- V at the bcc Mo Σ5 (310)[001] symmetric tilt GB, substituting on the most compressed Mo site, one solute atom per 0.78 nm²: r2SCAN (remark: this method missed its lab check) E_seg relative to a substitutional site in bulk Mo (negative if bound) 0.05 eV